Simulation summary

Within r2SCAN meta-GGA, Pt(CN)2 (space group Cm) is found to have an enthalpy of formation of 0.21 eV/atom.
RbTaOCl4 (space group P4) was studied in r2SCANh, where its enthalpy of formation equals -2.13 eV/atom.